Calculated properties

r2SCAN + SOC run on Na2Sr3CeS6 [C2/m] finished: valence-band ΔSO = 0.059 eV, spin splitting of the valence band = 0.00 meV, coefficient α of the SOC-induced valence-band spin splitting = 0.00 eV Å, spin splitting of the conduction band = 0.00 meV, conduction-band spin-splitting constant α = 0.00 eV Å
r2SCAN run on TiFeNiSn [No. 216], recoil-free γ-ray resonance absorption by tin-119 finished: δ(Sn) relative to CaSnO₃ or SnO₂ = 1.21 mm/s, electric quadrupole splitting at the tin nucleus = -0.03 mm/s, electric field gradient (EFG) Vzz at tin nuclei = 0.40 ×10²¹ V/m², asymmetry parameter η of the Sn EFG tensor = 0.00
r2SCAN+rVV10 run on Ba₉S₂Br₁₄ [No. 147] finished: formation energy from the elements = -2.5 eV atom⁻¹
r2SCAN shifted to the HSE06 gap run on MnRh2S4 [Fd-3m] finished: n∞ = 3.31, ε_inf = 10.9, index of refraction at 589 nm = 4.44, direct optical absorption onset E_onset at 1 μm⁻¹ = 1.91 eV, calculated absorption onset relative to the band gap = 0.06 eV, direct optical absorption onset E_onset at 10 μm⁻¹ = 2.08 eV
r2SCAN run on Ba₈Sn₂Bi [No. 12] finished: calculated SOC-corrected band gap = 0.00 eV
r2SCAN run on ScTi3Ga4 [Pmma] finished: on-site magnetic moment m_Sc = 0.34 μB
HSE06 run on C₁₂H₄N₂S₂ [No. 2] finished: calculated Eg^dir = 1.00 eV, calculated SOC-corrected band gap = 1.00 eV
r2SCAN run on Ca₂Au₂Sn [No. 15] finished: DOS at the Fermi level = 0.29 per eV per atom